Calculated properties

tetragonal InB3P4 [I-42m] | DFT-PBEsol | vt (polycrystal): 4.887 km/s | θD^el: 662.0 K
NaLi3Cl4 [Pm-3m] | DFT-PBEsol | vt (polycrystal): 3.101 km/s | θD^el: 391.2 K
Ta4AsP3 [C2] | PET-OMAD-S (machine-learned potential) | vt (polycrystal): 2.990 km/s | θD^el: 394.4 K
cubic Li8SeS3 [Pm-3m] | DFT-PBE | vt (polycrystal): 3.953 km/s | θD^el: 513.0 K
tetragonal Al2AsP [P-4m2] | PET-OMAD-S (machine-learned potential) | vt (polycrystal): 3.545 km/s | θD^el: 422.2 K
cubic Rh3Ag [Pm-3m] | PET-OMAD-S (machine-learned potential) | vt (polycrystal): 2.847 km/s | θD^el: 391.7 K
Sc2NiPdSb2 [P-4m2] | DFT-PBEsol | vt (polycrystal): 2.915 km/s | θD^el: 358.5 K
tetragonal Al2GaP2As [I-4m2] | BLYP+D3 | vt (polycrystal): 3.822 km/s | θD^el: 448.6 K
rhombohedral RhAl [R-3m] | DFT-PBEsol | vt (polycrystal): 3.627 km/s | θD^el: 510.2 K
tetragonal InAlP2 [P-4m2] | DFT-PBE | vt (polycrystal): 3.259 km/s | θD^el: 377.4 K
cubic In3ZrN4 [Pm-3m] | PET-OMAD-S (machine-learned potential) | vt (polycrystal): 3.360 km/s | θD^el: 478.7 K
orthorhombic SnGe3O8 [Immm] | DFT-PBEsol | vt (polycrystal): 4.171 km/s | θD^el: 639.5 K
alpha-cristobalite SiO2 | DFT-PBEsol | vt (polycrystal): 4.225 km/s | θD^el: 545.5 K [lab value: Debye temperature = 475 K (α-cristobalite, calorimetric, low-temperature limit, approximate); SiO2 (amorphous): transverse speed of sound = 3764 m/s (293 K)]
orthorhombic W2Ta [Fmmm] | DFT-PBEsol | vt (polycrystal): 2.517 km/s | θD^el: 331.2 K
rhombohedral HgBa [R-3m] | DFT-PBEsol | vt (polycrystal): 1.398 km/s | θD^el: 142.7 K
cubic LiNa3H4 [Pm-3m] | DFT-PBEsol | vt (polycrystal): 4.201 km/s | θD^el: 593.1 K